Simulation summary

Task: estimate the MS2 result for a neutral O interstitial in rutile-type silica (24-atom simulation cell, Si-rich chemical potentials) (remark: doubtful: it includes the strain energy of another functional's geometry).
Answer: energy of formation 9.01 eV

Task: estimate the PBEsol result for the neutral C vacancy (site 4 of 5) in TiHf3NbC5 (Cm, no. 8) (pure-element reservoirs, 30-atom supercell).
Answer: energy of formation 1.16 eV

Task: estimate the PBEsol result for the neutral Na vacancy in ordered Na0.5Li0.5Ag3 (C2/m, no. 12) (pure-element reservoirs, 32-atom supercell) (remark: doubtful: it includes the strain energy of another functional's geometry).
Answer: energy of formation 1.36 eV

Task: estimate the PBE result for a neutral H interstitial in MgZn2O3 (P2/m, no. 10) (pure-element reservoirs, 48-atom supercell).
Answer: energy of formation 1.91 eV

Task: estimate the PBE result for a neutral Nb vacancy in TiNbC2 (R-3m) (28-atom cell, from the pure elements).
Answer: energy of formation 6.23 eV

Task: estimate the WC result for a neutral In interstitial in In5AlP4As2 (P3m1, no. 156) (pure-element reservoirs, 36-atom supercell) (remark: doubtful: it includes the strain energy of another functional's geometry).
Answer: energy of formation 2.22 eV

Q: What does PBE give for a neutral Au-on-Pb antisite in MgYAuPb (I-4m2) (under -1% of biaxial strain in the (001) plane, 32-atom cell, from the pure elements)?
A: The energy of formation is -1.24 eV.

Task: estimate the LDA result for a neutral Ge-on-Mg antisite (site 2 of 2) in Mg2GeSiO6 (R3) (40-atom cell, from the pure elements).
Answer: energy of formation 5.70 eV

Q: What does PBEsol give for a neutral O interstitial in antiperovskite Ti3AlC (pure-element reservoirs, 40-atom supercell)?
A: The energy of formation is -4.21 eV.

Task: estimate the optB88-vdW result for the neutral Si vacancy (next to 3 Mo, 2 Nb and 9 Si) in Nb2MoSi6 (C222, no. 21) (pure-element reservoirs, 36-atom supercell) (remark: doubtful: it includes the strain energy of another functional's geometry).
Answer: energy of formation 1.56 eV

Q: What does SevenNet-l3i5+D3(BJ) (machine-learned potential) give for a neutral N vacancy (next to 4 Al and 2 Ga) in GaAlN2 (P4/mmm) (under +0.8% of biaxial strain in the (001) plane, 32-atom cell, from the pure elements)?
A: The energy of formation is 4.04 eV.

Task: estimate the PBEsol result for a neutral Nb-on-Ti antisite defect in TiNb2TaC4 (P2/m, no. 10) (pure-element reservoirs, 32-atom supercell).
Answer: energy of formation 0.79 eV

Task: estimate the PET-OMat-S (machine-learned potential) result for the neutral Mg vacancy (site 3 of 3) in ordered Mg0.375Zn0.625S (Pm, no. 6) (pure-element reservoirs, 32-atom supercell).
Answer: energy of formation 5.28 eV

Task: estimate the MACE-MPA-0+D3(BJ) (machine-learned potential) result for a neutral As-on-Ga antisite defect in gallium arsenide (GaAs) (32-atom simulation cell, Ga-rich chemical potentials).
Answer: energy of formation 2.30 eV

Q: What does LAK give for the neutral Ag vacancy in Li3Ag (Fm-3m, no. 225) (32-atom simulation cell, Ag-rich chemical potentials) (remark: doubtful: it includes the strain energy of another functional's geometry)?
A: The energy of formation is 0.67 eV.

Q: What does r2SCAN give for a neutral Si-on-Ge antisite defect (site 1 of 2) in ordered Sn0.5GeSi1.5N4 (Pm, no. 6) (pure-element reservoirs, 42-atom supercell) (remark: doubtful: the cell isn't fully relaxed)?
A: The energy of formation is -2.64 eV.

Q: What does LDA give for the neutral B vacancy (site 3 of 3) in GaB5As6 (Pmm2, no. 25) (pure-element reservoirs, 24-atom supercell)?
A: The energy of formation is 2.02 eV.

Q: What does PET-MAD-S 1.6 (machine-learned potential) give for the neutral Ti vacancy in ordered Zr0.5Ti0.5N (R-3m, no. 166) (pure-element reservoirs, 28-atom supercell)?
A: The energy of formation is 3.06 eV.

Q: What does LDA give for the neutral Ni vacancy (site 2 of 2) in Ni6GaSn (P-6m2, no. 187) (pure-element reservoirs, 24-atom supercell) (remark: doubtful: it includes the strain energy of another functional's geometry)?
A: The energy of formation is 1.35 eV.

Q: What does LAK give for the neutral W vacancy (next to 3 Se and 3 Te) in ordered WSe0.5Te1.5 (P3m1, no. 156) (pure-element reservoirs, 24-atom supercell) (remark: doubtful: it includes the strain energy of another functional's geometry)?
A: The energy of formation is 2.92 eV.

Q: What does r2SCAN give for a neutral vanadium-on-P antisite defect (site 2 of 4) in TiVP4O14 (P1, no. 1) (pure-element reservoirs, 40-atom supercell) (remark: doubtful: it includes the strain energy of another functional's geometry)?
A: The energy of formation is -0.18 eV.

Q: What does PET-MAD-S 1.6 (machine-learned potential) give for a neutral H interstitial in Sn2Si4C5Ge (P3m1, no. 156) (pure-element reservoirs, 36-atom supercell)?
A: The energy of formation is 1.20 eV.

Task: estimate the r2SCAN result for a neutral O interstitial in Si3C (P-4m2, no. 115) (32-atom simulation cell, Si-rich chemical potentials) (remark: doubtful: it includes the strain energy of another functional's geometry).
Answer: energy of formation -2.46 eV

Q: What does MS2 give for the neutral Ta vacancy (7-fold site) in Ta3B4 (Immm, no. 71) (35-atom simulation cell, B-rich chemical potentials) (remark: doubtful: it includes the strain energy of another functional's geometry)?
A: The energy of formation is 1.50 eV.